transition-state theory on r²SCAN+rVV10 run on pristine TiN(100), reaction [C2H3O2]* + MoOF4 → F* + [C2H3O2]MoOF3* at a full inhibitor layer of acetic acid (bound by AcOH → C2H3O2* + ½ H2; 5.6 per nm²), 1.78 nm² surface unit cell, gas-phase pressure of 10 Pa (remark: not checked against measurements; each molecule is taken to wait as the bound ion; its electronic state is in doubt; the adsorbed precursor is ionized, so this holds only at about one per cell; with estimated vibrations) finished: Arrhenius activation energy of the reaction from the adsorbed state (400 °C) = 0.61 eV, log10 of the prefactor of the reaction from the adsorbed state in s⁻¹ (400 °C) = 10.8, log10 of the rate constant of the reaction from the adsorbed state in s⁻¹ (400 °C) = 6.2, log10 of the forward rate per site in s⁻¹, ignoring the reverse reaction (400 °C) = 3.6